{"formula": "reaction CH3CHO* + O* → CH2CHO* + OH* on the Ru(0001) surface", "xc": "r2SCAN+rVV10//rev-vdW-DF2", "remark": "the same calculation in rev-vdW-DF2 missed its lab check", "Ea relative to separately adsorbed reactants [eV]": 1.26}
{"formula": "the reaction CH2C(O)CHC(CH)O* + O* → CH2C(O)CHC(C)O* + OH* on Mo(111)", "xc": "RPBE//rev-vdW-DF2", "Ea relative to separately adsorbed reactants [eV]": 1.11}